First-principles data

crystal	symmetry	case	theory	result
KLaS2	R-3m, #166	evaluated at temperature T = 300 K	r2SCAN+rVV10	median group velocity v_g of the heat carriers in the most thermally resistive direction 1.6 km/s; median relaxation time of heat-carrying phonons along the lowest-κ direction 23 ps
YMoN3	P21/m, #11	evaluated at temperature T = 600 K	r2SCAN meta-GGA	median group velocity v_g of the heat carriers in the most thermally resistive direction 2.4 km/s; median relaxation time of heat-carrying phonons along the lowest-κ direction 11 ps
VTe	P4/nmm	at 300 K	r2SCAN+rVV10	median group velocity v_g of the heat carriers in the most thermally resistive direction 1.1 km/s; median relaxation time of heat-carrying phonons along the lowest-κ direction 70 ps
K2BaTa2O7	I4/mmm, #139	evaluated at temperature T = 600 K	r2SCAN meta-GGA	median group velocity v_g of the heat carriers in the most thermally resistive direction 2.3 km/s; median relaxation time of heat-carrying phonons along the lowest-κ direction 68 ps
Cu2WO5	C2/m, #12	evaluated at temperature T = 300 K	r2SCAN meta-GGA	median group velocity v_g of the heat carriers in the most thermally resistive direction 1.6 km/s; median relaxation time of heat-carrying phonons along the lowest-κ direction 6.5 ps
MgTe	R-3m	at 300 K	r2SCAN+rVV10	median speed of heat-carrying phonons along the highest-κ direction 1.5 km/s; median heat-carrier lifetime in the most thermally conductive direction 30 ps
TiP2Se6	R3, #146	evaluated at temperature T = 600 K	r2SCAN+rVV10	median group velocity v_g of the heat carriers in the most thermally resistive direction 1.3 km/s; median relaxation time of heat-carrying phonons along the lowest-κ direction 20 ps
As2SeS2	P21/c	at 300 K	r2SCAN+rVV10	median speed of heat-carrying phonons along the highest-κ direction 1.6 km/s; median heat-carrier lifetime in the most thermally conductive direction 16 ps